Calculated properties

Mg2TiIn3S8 (space group No. 166), substitutional Bi impurity at the Mg site (Bi_Mg), 1 in 4 by DFT-PBEsol => average DOS within approximately ±0.4 eV of the Fermi level 0.315 states/eV per atom, spin polarisation in the vicinity of the Fermi level 49.05 %, total spin magnetic moment of the cell 2.568 Bohr magnetons, maximum local spin moment 0.830 Bohr magnetons